Simulation summary

Ni(100) contact to monolayer GaS by r2SCAN+rVV10 → unrelaxed work of separation 1.25 J/m², spacing 1.98 Å, work function of the contact 5.03 eV, change of vacuum level on adding the sheet -0.633 eV
Ru(0001) contact to monolayer MoSe₂ by r2SCAN+rVV10 → unrelaxed work of separation 1.49 J/m², spacing 2.40 Å, work function of the contact 5.07 eV, change of vacuum level on adding the sheet -0.492 eV